When a nanosheet of SnZrSe₄ (space group P2/m) (1-layer slab) is calculated with PET-OMat-S (machine-learned potential) (remark: doubtful: it includes the strain energy of another functional's geometry), the formation energy is -0.8 eV per atom.
When Sn₃Ge₅ (space group P4̄3m) is calculated with r²SCAN+rVV10, the formation energy is 0.0 eV per atom.
When CdLi₂SiO₄ (space group C222₁) is calculated with revTPSS (remark: doubtful: it includes the strain energy of another functional's geometry), the formation energy is -2.2 eV per atom.
We ran optB88-vdW on MoWTe₄ (space group Pmmn) (remark: doubtful: it includes the strain energy of another functional's geometry) and found that its formation energy is -0.1 eV per atom.
We ran DFT-LDA on NbOBrI (space group C2) (remark: doubtful: it includes the strain energy of another functional's geometry) and found that its formation energy is -1.8 eV per atom.
When Si₅Ge₃ (space group P4̄3m) is calculated with GGA-PBE, the formation energy is 0.0 eV per atom.
When Cd₄CsAs₃ (space group R3̄m) is calculated with r²SCAN, the formation energy is -0.4 eV per atom.
We ran rev-vdW-DF2 on a nanosheet of boron nitride (space group Fmm2) (1-layer slab) and found that its formation energy is -1.3 eV per atom.
When Al4AsSb3 (space group Amm2) is calculated with DFT-LDA, the formation energy is -0.2 eV per atom.
We ran r²SCAN on LaYTaNbO8 (space group C2) (remark: doubtful: it includes the strain energy of another functional's geometry) and found that its formation energy is -3.5 eV per atom.
When HfScZr2Cu4Si8 (space group I4mm) is calculated with GGA-PBEsol, the formation energy is -0.6 eV per atom.
When Ge₂SbInS₅ (space group P3m1) is calculated with DFT-LDA (remark: doubtful: it includes the strain energy of another functional's geometry), the formation energy is -0.5 eV per atom.
We ran r²SCAN on TaVC₂ (space group P4/mmm) and found that its formation energy is -0.6 eV per atom.
When SiGe₅P₈ (space group Pm) is calculated with optB86b-vdW (remark: doubtful: it includes the strain energy of another functional's geometry), the formation energy is 0.2 eV per atom.
When InBP2 (space group R3m) is calculated with revPBE (remark: doubtful: it includes the strain energy of another functional's geometry), the formation energy is 0.2 eV per atom.
We ran GGA-PBEsol on Cu₂NiCo₂ (space group P3m1) (remark: doubtful) and found that its formation energy is 0.0 eV per atom.
We ran GGA-PBEsol on Zn₂Cd₄TeS₅ (space group C2) and found that its formation energy is -0.6 eV per atom.
When Pd₃PtSi₃Ge (space group Cc) is calculated with GGA-PBEsol, the formation energy is -0.6 eV per atom.
We ran AM05+SOC on Ru₅Ta₂Ti₃ (space group P2/m) (remark: doubtful: it includes the strain energy of another functional's geometry) and found that its formation energy is -0.5 eV per atom.
We ran SevenNet-l3i5 (machine-learned potential) on Cr4FeCoB4 (space group P4/m) and found that its formation energy is -0.5 eV per atom.
We ran DFT-LDA on Ni₂LaSiGe (space group I4mm) (remark: doubtful: it includes the strain energy of another functional's geometry) and found that its formation energy is -0.8 eV per atom.
We ran DFT-LDA on Nb2W2S3Se5 (space group P3m1) (remark: doubtful: it includes the strain energy of another functional's geometry) and found that its formation energy is -0.9 eV per atom.
When B20 manganese monosilicide is calculated with DFT-LDA, the formation energy is -0.6 eV per atom. In experiments on MnSi (P213), the formation enthalpy is -58.8 kJ/mol, or -0.305 eV/atom (298 K).
When WMo₂O₉ (space group Cmmm) is calculated with GGA-PBE, the formation energy is -1.9 eV per atom.
When GaCaSr₃LiAs₄ (space group Cm) is calculated with GGA-PBE, the formation energy is -1.0 eV per atom.
We ran PET-OMat-S (machine-learned potential) on NaLiS2 (space group P3m1) and found that its formation energy is -0.9 eV per atom.
When AlGa₃O₆ (space group R3) is calculated with MACE-MPA-0 (machine-learned potential), the formation energy is -2.3 eV per atom.
We ran r²SCAN on ThNiIn (space group P-62m) and found that its formation energy is -0.5 eV per atom.
When Ga₅As₃Sb₂ (space group R3m) is calculated with MACE-MPA-0 (machine-learned potential), the formation energy is -0.2 eV per atom.
When a nanosheet of W₂Te₃S is calculated with GGA-PBE, the formation energy is -0.2 eV per atom.
When AlYSi (space group Cmcm) is calculated with GGA-PBEsol, the formation energy is -0.7 eV per atom.
We ran GGA-PBE on Rb3KHg2O4 (space group Amm2) (remark: doubtful: it includes the strain energy of another functional's geometry) and found that its formation energy is -1.0 eV per atom.